Simulation summary

| Crystal | Symmetry | Method | Remark | Formation energy [eV atom⁻¹] | expt. |
|---|---|---|---|---|---|
| ordered Zr1.5Ti0.5N | Pm | DFT (PBE) | doubtful: it includes the strain energy of another functional's geometry | -1.24 | - |
| SbCoNi2O6 | R3 | PBE+U | - | -1.45 | - |
| hexagonal WSi2 | - | SCAN | - | -0.20 | WSi2 (tetragonal, I4/mmm): formation enthalpy -92.9 kJ/mol |
| TiW3C2N2 | P3m1 | DFT (PBEsol) | - | -0.62 | - |
| Ho2Fe7Ag4In12 | Cmmm | DFT (PBE) | - | 0.14 | - |
| KAsO2 | R-3m | DFT (PBEsol) | doubtful: it includes the strain energy of another functional's geometry | -1.26 | - |
| PbSnSSe | R3m | PET-OMAD-S (machine-learned potential) | - | -0.49 | - |
| CoAl4 | I4/m | DFT (PBEsol) | - | -0.16 | CoAl4 (phase not stated): formation enthalpy -38.5 kcal/mol (298 K) |